Calculated properties

bare Cu(110) slab, surface Cu atom (bonded to 7 Cu, and to C and Co of the adsorbate; 0.1 Å above the adsorbate-free surface's top heavy atom; one of 3 alike) beside the adsorbed product of the step CoCp(CO)2 → Co(C5H5)(CO)* + CO*, θ = 0.93 nm⁻² by r²SCAN+rVV10 (remark: the product may have lower forms) => shortest bond length Cu-Cu 2.44 Å, longest bond length Cu-Cu 2.57 Å, bond length Cu-C (to the adsorbate) 2.25 Å, bond length Cu-Co (to the adsorbate) 2.62 Å